Computed values

1. orthorhombic Ba2SnGeSe5 [Cmc21, no. 36]: r2SCAN+rVV10 heat of formation -1.30 eV/atom
2. monoclinic C10H18Cl2N2O4Zn [C2/c, no. 15]: r2SCAN+rVV10 heat of formation -0.49 eV/atom
3. NaLi2NpCl6 [R3]: r2SCAN+U nearest-neighbour bond length d(Li–Cl) 2.49 Å, nearest-neighbour bond length d(Np–Cl) 2.74 Å, nearest-neighbour bond length d(Na–Cl) 2.76 Å
4. tetragonal intermetallic Y3ScPd12 [P4/mmm, no. 123]: r²SCAN imaginary part of the dielectric constant due to interband transitions at 0.5 eV 2.9, imaginary part of the dielectric constant due to interband transitions at 0.75 eV 1.7, imaginary part of the dielectric constant due to interband transitions at 1 eV 8.9, imaginary part of the dielectric constant due to interband transitions at 1.25 eV 9.8, imaginary part of the dielectric constant due to interband transitions at 1.5 eV 7.4, imaginary part of the dielectric constant due to interband transitions at 2 eV 16